Formula & System & Theory & Remark & Result \\
\hline
Co at the Σ9 (221)[1-10] symmetric tilt boundary in face-centred cubic Ir & substitutional at Ir site, 2.25 solute atoms/nm² & PBEsol + Landauer transport & the same calculation in r2SCAN missed its lab check on pure metals' clean boundaries; the functionals differ widely on the added resistance; what a magnetic solute adds depends strongly on the functional; may not be converged & impurity-induced excess boundary resistance (resistance × area) 0.074 fΩ m²; specific resistance 0.684 fΩ m²; R̄ 57.5 %; conductance per area from the Landauer formula 0.8407 ×10¹⁵ S/m² \\
gas-phase ligand exchange Ni(tmeda)Cl2 + SiH2I2 → Ni(tmeda)ClI + SiH2ClI & tmeda: tetramethylethylenediamine & transition-state theory with Eckart tunneling on ωB97M-V//ωB97X-D3(BJ) & not checked against measurements & log10(k∞/k_coll) at 100 °C -11.9; log10(k∞/k_coll) at 200 °C -10.9; log10(k∞/k_coll) at 300 °C -10.3; log10(k∞/k_coll) at 400 °C -9.8 \\
aqueous [VO(C6H5O2)2(H2O)2]⁺ & distorted octahedral, singlet, ligand bound by 2 phenolic O and 1 phenolic OH, protonated at coordinated phenolic O and phenolic O; ligand, in any protonation state: catecholate & B3LYP-D4/C-PCM with no outer waters & - & highest normal-mode frequency (harmonic) 3795 cm^-1 \\
isolated Mo adatom on Ta(110) whose top layer contains Ni at a fraction of 1/4 & - & transition-state theory on RPBE with PBEsol's prefactor & not checked against measurements; the added element's arrangement is assumed; the prefactor is assumed, and may be tenfold off & site-exchange rate per path with a top-layer atom, 25 °C 1.4e+07 s⁻¹; site-exchange rate per path with a top-layer atom, 100 °C 1.7e+08 s⁻¹; site-exchange rate per path with a top-layer atom, 250 °C 3.2e+09 s⁻¹; site-exchange rate per path with a top-layer atom, 400 °C 1.6e+10 s⁻¹ \\
Mo(PF3)6 adsorbed on tetragonal MoSi2(110) with mixed Mo/Si termination & - & RPBE//rev-vdW-DF2 & the same calculation in rev-vdW-DF2 missed its lab check & Ead (negative = bound) 0.43 eV; E_form using solid Mo and HF, PH3 and H2 gases as references -7.50 eV \\
aqueous H2PO4⁻ scission of the Si-O bond of Si(OH)2-O within the cyclic cluster Si(OH)2O(SiH2O)3, a SiO2 model & 1 M etchant, 3 more waters treated explicitly, associative channel & ωB97M-V/C-PCM//B3LYP-D4 & this method missed its lab check & G(reactant complex) − G(separated reactants) at 25 °C 1.8 kJ mol⁻¹; G_rel of the 1st TS (forming Si–O bond, 25 °C, zero at separated reactants) 39.9 kJ mol⁻¹; ΔG(INT1, adduct) at 25 °C relative to separated reactants 33.0 kJ mol⁻¹; ΔG‡(TS2, H transfer) measured from the separated reactants at 25 °C 71.6 kJ mol⁻¹; ΔG(IM2) relative to isolated reactants (adduct, T = 25 °C) 67.3 kJ mol⁻¹; product-complex free energy at 25 °C, referenced to the free reactants 2.6 kJ mol⁻¹ \\
amorphous In-Ga mixed oxide with a molar In-to-Ga ratio of 2:1 & In atom (neighbours O at 2.04, 2.06, 2.09, 2.17 and 2.54 Å; nearest metal Ga at 3.10 Å; 2.18 Å from the defect) at an O vacancy (charge +2; the missing O was bonded to 4 In; nearest metals In at 2.1 Å, In at 2.2 Å, In at 2.4 Å, In at 2.7 Å and In at 3.2 Å) & r2SCAN ΔSCF & not checked against measurements; a learned potential made the glass; without the cell's charged background, about 0.2 eV higher per unit of positive charge & In 3d core-level shift (CLS) from the mean In binding energy in the pristine film 0.33 eV \\
InAlP2 (P-4m2) with Mg on 6.25% of the Al sites (6.8×10²⁰ cm⁻³) & ordered alloy, periodic array of neutral dopants, at the undoped r2SCAN lattice, no spin-orbit coupling & TASK on r2SCAN geometries & not checked against measurements & folding-corrected band slope dE/dk at the Fermi surface relative to the undoped band's 0.97; unfolded spectral weight at the Fermi level 93 %; site-projected band weight on Mg (Fermi surface) 0.4 %; replaced-atom character of the undoped band at the Fermi surface 0.3 % \\
Sn(NMe2)4 adsorbed on Ge(100)-(2×1), with one H on each dimer atom & coverage 0.78 per nm², intact & HSE06-D3//r2SCAN+rVV10 & not checked against measurements; at best metastable, as a reacted form is lower in r2SCAN+rVV10 & energy of adsorption, negative when adsorption is favorable -0.88 eV \\
decomposition of surface-bound CH3CH2OH to surface-bound CH3CHOH and H on Ru(0001) with 9.8 coadsorbed O atoms per nm² & A = 1.02 nm² & harmonic transition-state theory on rev-vdW-DF2 & this method missed its lab check on clean surfaces' barriers; the barrier may be too high, as the path starts above the reactants' lowest state & log10(k1/s⁻¹), forward step, T = 200 °C 1.8; log10(k1/s⁻¹), forward step, T = 300 °C 3.8; log10(k1/s⁻¹), forward step, T = 400 °C 5.2; log10 of the reverse rate coefficient in s⁻¹ per surface site at 300 °C, for unit coverages of the reacting species 10.5 \\
F⁻(aq) cleavage of Si-O in Si(C6H5)(OH)2-OSiH3, a model cluster for a low-k film or a monolayer of silane & 1 M etchant, 3 more waters treated explicitly, associative channel & LC-ωPBE-D3(BJ)/SMD//B3LYP-D4 & this method missed its lab check & ΔG‡ at 25 °C (maximum rise in G from the reactants or any prior minimum) 66.6 kJ mol⁻¹; log10 of the pseudo-first-order Eyring rate constant per bond in s⁻¹ at 25 °C and 1 mol/L etchant 1.1 \\
diamond cubic Si & Cr_i–Ga_Si pair, charge 0, spin 5/2, about C3v symmetry, nucleus: Si with 4 Si at 2.36 Å, 4.53 Å from the atom with the most spin, mean of 3 alike & HSE06 & the isotropic part lacks core polarization & ²⁹Si principal hyperfine coupling constant (smallest in magnitude) -2.52 MHz; intermediate-magnitude principal value of the ²⁹Si hyperfine tensor -2.66 MHz; ²⁹Si A-tensor eigenvalue of greatest magnitude -3.17 MHz \\